Simulation summary

Q: What does GW (G0W0 from HSE06) give for CuHg<sub>2</sub>GaSe<sub>4</sub> (I-4)?
A: The calculated band gap E<sub>g</sub> is 0.62 eV.

Q: What does GW (G0W0 from r2SCAN) give for La<sub>2</sub>N<sub>2</sub>S (C2/c)?
A: The calculated band gap E<sub>g</sub> is 1.32 eV.